Computed values

r2SCAN predicts that substitutional Br on the S site in Cd2HgSTe2 (I-4m2, no. 119) (site fraction 1/5) has a calculated largest spacing between adjacent energy levels near the Fermi level of 0.378 eV and a calculated gap between the highest occupied and lowest unoccupied levels of 0.000 eV.
r2SCAN gives SrInN (P4/nmm, no. 129) a volume of 20.9 A^3/atom.
PBEsol predicts that a (001)-oriented surface of Sc6Ag5Sn (Immm, no. 71) (14.4 Å thick layer) has a calculated energy band gap of 0.00 eV.
vdW-DF-cx gives a neutral Zr vacancy in LaZrGe (I4/mmm, no. 139) (relative to the pure elements, supercell of 30 atoms) (remark: doubtful: it includes the strain energy of another functional's geometry) a ΔE_f of 1.77 eV.
r2SCAN predicts that a neutral S vacancy (site 2 of 8) in Mg2HgZn5S8 (P3m1, no. 156) (64-atom supercell) has an average outward relaxation of the first-neighbor shell around the defect of -0.215 angstrom and a maximum atomic displacement in the host lattice of 1.479 angstrom.
HSE06 gives NaMg2AlS4 (I-42m) a lattice constant a of 5.963 angstrom, a lattice parameter c of 10.24 angstrom, a density of 2.069 g/cm³, a mean nearest-neighbor separation of 2.365 angstrom and a smallest interatomic separation of 2.254 angstrom.
PBEsol+D3(BJ) predicts that a neutral Hg interstitial in MgHg6Te7 (Cm) (42-atom cell, from the pure elements) (remark: doubtful: it includes the strain energy of another functional's geometry) has a ΔE_f of 1.26 eV.
r2SCAN gives a neutral H interstitial defect in BaBr2 (P31m, no. 157) (27-atom supercell) a maximum atomic displacement in the host lattice of 0.390 angstrom.